First-principles data

rubidium antimonide (RbSb) (P2_12_12_1, No. 19) by HSE06 hybrid DFT → theoretical min. direct gap 1.09 eV; vs measured: band gap = 0.88 eV
CdZnSeS (R3m, No. 160) by r²SCAN, static, by perturbation theory → maximum static SHG coefficient for parallel polarizations 39.30 pm/V, powder-averaged static SHG coefficient 17.60 pm/V
MgBeSi2As4 (I-4, No. 82) by HSE06 hybrid DFT → formation enthalpy -0.29 eV atom⁻¹
BiCuTe2 (P3m1), temperature: 600, bands: hse06, doping: 19 by r²SCAN's bands fitted to HSE06's (with spin-orbit coupling) → signed HSE06+SOC energy gap of the underlying bands (negative = overlap) 0.03 eV
gold aluminum telluride (AuAlTe2) (I-42d, No. 122) by r²SCAN+rVV10 → volume 29.6 Å³ per atom
CaGaGe (P3m1) by rev-vdW-DF2 → magnetization M 0.00 μB/atom
magnesium nickel oxide (MgNi4O8) (R-3m, No. 166) by r²SCAN+DMFT at 600 K with no U on the anions → optical absorption edge of the insulator at α = 5 μm⁻¹ from dynamical mean-field theory 1.7 eV, solar-weighted absorptance of a 200 nm layer from dynamical mean-field theory 64.2 %, optical absorption coefficient α at λ = 633 nm (DMFT) 13.8 per μm, DMFT-calculated reflectivity R at λ = 633 nm 36 %
L12-ordered CrPt3 by r²SCAN+rVV10 → mean interband contribution to Im ε between 800 and 2500 nm 36.8, average 700–1350 nm optical absorption per particle volume for a small spherical nanoparticle in water 4.1 μm² per μm³, average 400–700 nm optical absorption per particle volume for a small spherical nanoparticle in water 9.4 μm² per μm³
iron titanium oxide (Fe7Ti5O18) (P1, No. 1) by r²SCAN+U+rVV10 → shear modulus G 72 GPa, E 192 GPa
ZnCrF5 (C2/c), (13-2) surface by r²SCAN+U → surface energy 0.71 J/m2
D024 HfPd3 (P6_3/mmc, No. 194) by the Boltzmann equation for a metal (on r²SCAN's electron-phonon coupling, with PBEsol's spin-orbit correction) → electronic mean free path ℓ at T = 300 K from r²SCAN, with any spin–orbit coupling correction included 38.1 nm, ρph(300 K) from r2SCAN with any SOC correction 13.22 uOhm cm, electrical resistivity of a square nanowire 8 nm wide at 300 K (r2SCAN, with any SOC correction) 50.3 uOhm cm, Drude momentum relaxation time of electrons at 300 K in r2SCAN, with any spin-orbit coupling correction included 48.7 fs, resistivity anisotropy ρ_max/ρ_min 1.26, electrical resistivity due to phonon scattering at 300 K along the least resistive direction 11.40 uOhm cm
tantalum telluride (Ta2Te) (P4/nmm, No. 129) by r²SCAN+rVV10 → bulk modulus K 73 GPa
Ga2SiS (I-42d, No. 122) by r²SCANh → magnetization M 0.00 μB/atom
wurtz-stannite Li2CdGeO4 by HSE06 hybrid DFT → theoretical min. direct gap 4.34 eV, bandgap calculated with spin–orbit coupling (SOC) 4.18 eV
NiAsO3 (P-31m, No. 162) by r²SCAN+U → magnetization M 0.00 μB/atom
YPtGa intermetallic (Pnma, No. 62) by the bands' velocities (r²SCAN, with PBEsol's spin-orbit correction) → plasma energy ħω_p calculated with r2SCAN, including any SOC shift 3.70 eV
palladium copper telluride (Pd6CuTe) (Fm-3m, No. 225) by r2SCAN meta-GGA → theoretical density 11.20 g/cc, energy relative to competing phases 72 meV/atom, crystal binding energy relative to isolated atoms 3.96 eV atom⁻¹, total density of states (TDOS) at EF 0.92 per eV per atom
double perovskite LiSr2ReO6 (I4/m, No. 87) by r²SCAN+rVV10 → bulk modulus K 104 GPa
strontium palladium platinum arsenide (SrPdPtAs2) (P2_1/c, No. 14), (010) surface by r²SCAN+rVV10 → surface energy 0.92 J/m2
Ti5CN4 (R-3m, No. 166) by r²SCAN, at 300 K with vibrations → r2SCAN volume at 300 K including vibrational effects 9.71 Å³ per atom
neodymium bismuth sulfide (NdBi3S6) (P2_1/m, No. 11), (10-2) surface by r²SCAN+rVV10 → surface energy 0.47 J/m2
La3SbN2 (Pmmn, No. 59) by r²SCANh → volume 24.6 Å³ per atom
GdAlO3 perovskite (Pnma), temperature: 300, grain: 20, mass of: Al, mass: 45.0 by Boltzmann equation in r²SCAN, with Al's mass set to 45 → mean relative phonon linewidth at 300 K (BTE, r2SCAN, one element's mass changed) 1.93 %, share of κ_lat due to interband phonon tunnelling at 300 K (r2SCAN, Boltzmann equation, mass substitution on one element) 5.47 %, 4-phonon to total scattering rate ratio τ_4ph⁻¹/τ_tot⁻¹ for heat-carrying modes with one element's mass rescaled (phonon BTE, r2SCAN, 300 K) 5.1 %, Λ50 at 300 K (phonon BTE, r2SCAN, mass of one element changed) 87.3 nm
NiTeO4 (P2/c, No. 13) by HSE06 hybrid DFT → theoretical band gap 2.56 eV
chalcopyrite BeSnAs2 (I-42d) by HSE06+D3 → formation enthalpy -0.23 eV atom⁻¹
calcium gallium tin oxide (Ca3Ga3Sn2O12) (Ia-3d, No. 230) by r2SCAN meta-GGA → shear modulus G 51 GPa, E 134 GPa
CdIn4P4Se (R3m, No. 160) by HSE06 hybrid DFT → theoretical min. direct gap 1.25 eV
LiMgAg3 (P21/m), (11-3) surface by r2SCAN meta-GGA → vacuum work function 3.87 eV
copper indium aluminum selenide (Cu2InAlSe4) (I-4, No. 82) by Meep, on r²SCAN with the gap of HSE06 → polarization extinction ratio (PER) of the wire grid at 193 nm 36.0 dB, transmittance of the wire-grid polariser at a wavelength of 193 nm 26 %
Fe2O(SO4)2 (C2/m, No. 12) by r²SCAN+U → shear modulus G 36 GPa, E 89 GPa
potassium tin telluride (KSn4Te5) (C2/m, No. 12) by r²SCAN+rVV10 → magnetization M 0.00 μB/atom
TaNi7 (I4/mmm) by r2SCAN meta-GGA (remark: the magnetic order is undecided) → magnetization M 0.28 μB/atom